* ZnNiGaO4 (Imma), Au substituting for Zn, 1 in 4: HSE06 net spin moment of the cell 3 μB, largest spin moment on one atom 1.322 μB
* triclinic Pb7STe6 (P-1, no. 2), neutral Pb vacancy (V_Pb) (site 2 of 4), 28-atom cell, chemical potentials of the pure elements: HSE06 (remark: doubtful: it includes the strain energy of another functional's geometry) formation energy 2.48 eV
* orthorhombic InGaAsSb (P222_1, no. 17), Te atom occupying a Sb lattice site (Te_Sb), 1 out of 8: HSE06 computed gap between filled and empty levels 0.000 eV
* monoclinic Rb2ZnAsH (P2_1/m, no. 11): BEEF-vdW mean electron effective mass 0.36 m_e
* monoclinic CdGa2GeO6(001) slab (C2/c, no. 15), thickness t = 5.2 Å: PBEsol+D3(BJ) electron affinity 5.13 eV
* In2Au2Sn (P-3m1), (10-11) surface, 10.1 Å film: vdW-DF3-opt2 work function 4.56 eV
* tetragonal SrPtGa3(100) slab (I4mm, no. 107), thickness t = 6.5 Å: PBEsol (remark: doubtful) density of states within about 0.2 eV of the Fermi level 0.468 states/eV per atom
* rhombohedral In5Sn (R32, no. 155): SevenNet-l3i5 (machine-learned potential) (remark: doubtful: it relaxed to a cell whose proportions differ from the given one's by over 8%) volume 27.7 Å³/atom
* cubic V3CrRu4 (Im-3m, no. 229): r²SCAN (remark: doubtful: the cell and its end members may not have kept one structure) energy of mixing from VRu and CrRu in the Pm-3m structure -68.63 meV/atom
* tetragonal TaRu2RhAl2 (P4mm, no. 99): BEEF-vdW density of states within about 0.4 eV of the Fermi level 0.581 states/eV per atom
* tetragonal TiTaRuAl5 (P4/mmm, no. 123): mBEEF density of states within about 0.4 eV of the Fermi level 0.603 states/eV per atom
* C11b Cr2Al (I4/mmm): LDA density of states within about 0.4 eV of the Fermi level 0.782 states/eV per atom
* tetragonal Li2MgCdBi2 (P-4m2, no. 115), neutral Bi vacancy (V_Bi), supercell size: 24 atoms: r²SCAN mean outward shift of the defect site's first shell of neighbours -0.063 Å, largest shift of a host atom 0.529 Å
* orthorhombic Pd2NiTe2 (Ibam, no. 72): PBEsol+DMFT largest lasting moment of a d shell in the paramagnet 0.077 μB, largest instantaneous moment of a d shell 0.981 μB, mass enhancement of the quasiparticles 1.160
* tetragonal BaPd2InGe (P4/nmm, no. 129): LDA (remark: doubtful: it includes the strain energy of another functional's geometry) formation energy -0.68 eV/atom
* tetragonal Hf3ZrC4(110) slab (P4/mmm, no. 123), thickness t = 11.6 Å: r2SCAN+rVV10+SOC work function 4.19 eV
* rhombohedral Ni3Au2In2 (R-3m, no. 166): r2SCAN+rVV10 formation energy -0.05 eV/atom
* rhombohedral PtB (platinum monoboride) (R-3m, no. 166), Cu atom occupying a Pt lattice site (Cu_Pt), 1 out of 14: PBEsol substitution energy 0.99 eV
* CdIn4As4Se (R3m), (11-20) surface, 8.6 Å film: LDA ionization energy 5.23 eV
* Mg4La2PdPt (Amm2): PBEsol longitudinal speed of sound in a polycrystal 4.051 km/s, transverse speed of sound in a polycrystal 2.170 km/s, elastic Debye temperature 254.0 K
* FeCo4Pt, (10-10)-cut slab, ≈10 Å thick, Co → Pd substitution at the outermost Co sites: PBEsol net magnetic moment 1.38 μB/atom
* GeSn2C3 (P1): HSE06 density of states within about 0.4 eV of the Fermi level 0.193 states/eV per atom
* Hf2Nb3C2N3 (C2/m), (100) surface, 9.2 Å film: MVS work function 4.56 eV
* monoclinic Ba2Pd5B4 (C2/m, no. 12), C atom occupying a B lattice site (C_B) (9-fold site), 1 out of 12: HISS density of states within about 0.4 eV of the Fermi level 0.174 states/eV per atom
* tetragonal Ca5Zn4Ga(101) slab (P4/mmm, no. 123), thickness t = 10.6 Å: SG4 density of states within about 0.2 eV of the Fermi level 0.575 states/eV per atom
* rhombohedral VZn3Ga3 (R-3m, no. 166): OFR2 density of states within about 0.4 eV of the Fermi level 0.289 states/eV per atom
* trigonal ULa2O6(11-20) slab (P-3m1, no. 164), thickness t = 5.9 Å: HSE06 surface energy 0.64 J/m2
* Ca3Ni2Ga3 (C2/m): PBEsol (remark: without LO-TO splitting) highest zone-center phonon frequency 291 cm-1
* rhombohedral CoO2 (cobalt(IV) oxide) (R-3m, no. 166): r2SCAN+D3(BJ) net magnetic moment 0.33 μB/atom
* cubic ZrPd2Sn (Fm-3m, no. 225): optB88-vdW computed band gap 0.00 eV
* YLu3Si4 (Cm): r2SCAN+SOC density of states within about 0.4 eV of the Fermi level 0.442 states/eV per atom, energy of mixing from YSi and LuSi in the Cmcm structure 8.362 meV/atom
* monoclinic SrCaU2O8 (P2/m, no. 10), neutral O vacancy (V_O) (site 3 of 4), 24-atom cell, chemical potentials of the pure elements: MACE-MPA-0 (machine-learned potential) formation energy 1.87 eV